compound; space group; case; functional; remark; result
SiC; P63mc, hexagonal; substitutional C on the Si site at the (5,3) triple Shockley stacking fault on the (0001) plane, 4H polytype, Zhdanov stacking sequence running towards the silicon face, in the 0 charge state; PBEsol on rescaled r2SCAN geometries (VASP); not checked against measurements; "segregation energy (on the site nearest the fault plane, negative if bound, from the bulk's cubic site) 0.023 eV; segregation energy (on the lowest site near the fault, negative if bound, from the bulk's cubic site) -0.010 eV"
clean (110) facet of W; -; "HfI4 adsorbed on a full inhibitor layer of butylphosphonic acid (bound by BuPO3H2 → PC4H10O3* + ½ H2; 5.4 per nm²), less one molecule per cell,, in-plane cell area 1.48 nm²"; optB88-vdW//r2SCAN+rVV10; "not checked against measurements; the reference layer relaxed to a lower form"; molecular adsorption energy (negative if bound) -0.77 eV
Al(CH3)2Cl + Al(C2H5)3 → Al(C2H5)(CH3)Cl + Al(C2H5)2(CH3) (gas-phase ligand exchange); -; -; ωB97X-D3(BJ); -; "reaction entropy at 298 K and 1 bar 11.7 J/(mol K); zero-point contribution to the reaction enthalpy 0.5 kJ/mol"
NiLaSb; P63/mmc, hexagonal; r2SCAN-optimized geometry; DFT (r2SCAN); -; mean Fermi velocity 3.99 ×10⁵ m/s
H-covered Si0.75Ge0.25(001)-2×1, strained to the lattice of Si (−1.0%); -; "reaction SiH4(g) + H* → SiH3* + H2(g) (exchange with a surface group; the molecule's Si atom gives one of its own H atoms to the leaving group, and takes the surface's) at a surface Si atom, 2.36 nm² cell"; r2SCAN+rVV10; one random arrangement of the alloy; "zero-point correction to the activation barrier (from the adsorbed state) -0.11 eV; zero-point correction to the transition-state energy (relative to the separated reactants) -0.07 eV; zero-point correction to the adsorption energy before reaction 0.04 eV; zero-point correction to the reaction energy (from the separated reactants to the separated products) -0.10 eV"
clean (100) facet of MgO; -; "etch step *OH + *OH → *O + H2O(g) (H2O forming from OH and a neighbouring OH; once the site has reacted with 2 HBr), A_cell = 1.41 nm²"; HSE06-D3(BJ)//r2SCAN+rVV10; "not checked against measurements; may include halogens' moves to other cations; other bonds change too; the initial surface may have a lower form"; reaction energy (to the separated products, at the best site found) 1.80 eV
amorphous InGaZnO4; -; O atom (bonded to 1 In, 1 Ga and 2 Zn at 1.87 to 2.38 Å), sample 7, generated by quenching, no defect introduced; r2SCAN with semicore states; "such values missed their lab check; a learned potential made the glass"; quadrupole coupling C_Q of ¹⁷O 4.10 MHz
GaN(0001) with an overlayer of Al2SiO5; -; "Al atom (bonded to 3 O at 1.70 to 1.84 Å and 1 N at 1.86 Å; 0.8 Å into the amorphous Al2SiO5 from the interface at the N face (000-1) of GaN) in a stack"; hybrid DFT (HSE06); one small model of the interface; intrinsic-atomic-orbital (IAO) charge of Al (ground state) 1.28 e
the gas-phase dissociative ionization e⁻ + NEtMe2 → CH2NMe2⁺ + CH3 + 2 e⁻; -; parent molecule: ethyldimethylamine; r2SCAN-D4//ωB97X-D3(BJ); -; thermochemical threshold energy at 0 K 8.73 eV
aqueous-phase scission of the germanium–silicon bond in GeH(SiH3)2-SiH3 (a molecular model for SiGe) by the F⁻ ion; -; 3 more waters included explicitly, 1 mol dm⁻³ etchant, proceeds directly with no adduct; PBE0-D3(BJ)/SMD//B3LYP-D4; "this method missed its lab check; the change with temperature is unreliable; ωB97M-V's barriers for Ge and SiGe are far above those from measured etch rates"; log10 of the Eyring rate per bond in s⁻¹ (80 °C, 1 mol/L of etchant) -15.4
monoclinic HfO2; P21/c, monoclinic; F replacing O (F_O), charge -1, on the O site with 3 Hf at 2.04 to 2.14 Å, atom: F with 3 Hf at 2.16 to 2.26 Å and 6 O at 2.48 to 2.78 Å, part of the defect; HSE06 ΔSCF on r2SCAN geometries; such values missed their lab check, which had only other elements; core-level F 1s binding-energy shift (relative to F on O's site at charge +1) -0.77 eV
amorphous mixed oxide of indium, gallium and zinc in the atomic proportions 2:2:1; -; "O atom (bonded to 3 In; 2.38 Å from the defect) at interstitial H (charge -1; as a hydroxyl; nearest metals Ga at 2.3 Å, In at 2.5 Å, In at 2.7 Å, In at 2.9 Å and Zn at 3.2 Å)"; DFT (r2SCAN); "such values missed their lab check; a learned potential made the glass; metals trap two of the electrons, and in HSE06 such forms are almost never as stable as charge +1"; "quadrupole coupling C_Q of ¹⁷O 5.92 MHz; field-gradient asymmetry η 0.12"
Si(001)-2×1 with adsorbed H on all spectator sites; -; gain peak (mostly the antisymmetric deformation of CH3 bonded to Ge) in the infrared difference spectrum (after less before, reacting groups only, field normal to the surface, 20 cm-1 line width) of the step SiH3CH3(g) → SiH3* + CH3* (at neighbouring atoms of two dimers in one row (bare Ge and bare Ge)), 2.4 nm² per periodic cell; r2SCAN+rVV10; "not checked against measurements; this method's intensities are noisy on Si and Ge, and weak ones by twofold or more; the product may have lower forms"; infrared intensity gained (per cell, as that of one line of the same height) 2.0 km/mol
alpha-quartz SiO2; P3221; interstitial F next to interstitial H, charge +1, spin 1/2, about C1 symmetry; DD-PBE0 on HSE06 geometries; HSE06, which gave the structure, may spread the hole too far; "net spin on all the F atoms 0.11 electrons; net spin on all the H atoms 0.00 electrons; net spin on all the O atoms 0.91 electrons; net spin on all the Si atoms -0.02 electrons"
amorphous Al2O3 surface with an OH density of 7.2 nm⁻²; -; "reaction CH3S* + H2 → MeSH + H* at a full inhibitor layer of methanethiol (bound by MeSH + OH* → CH3S* + H2O; 4.5 per nm²), in-plane cell area 1.11 nm²"; HSE06-D3(BJ)//r2SCAN+rVV10; "r2SCAN+rVV10 missed its lab check on layers' densities and losses; one patch of a glass that a learned potential made; the slab has a lower form"; "activation barrier (from the adsorbed state) 1.60 eV; transition-state energy (relative to the separated reactants) 1.48 eV; reaction energy (from the separated reactants to the adsorbed products) 0.56 eV; reaction energy (from the separated reactants to the separated products) 1.29 eV; desorption energy of the gaseous product 0.72 eV"
an O vacancy in a stack of amorphous HfO2 between Pt(111) electrodes; -; 3.5 Å from the electrode's outer plane at interface 1, in the amorphous HfO2, at a site bonded to 3 Hf, 9.9×10¹³ per cm²; hybrid DFT (HSE06); "one site in one model; includes another atom's leaving its site; run without spin"; number of Bader electrons that the electrode gains from the defect 0.82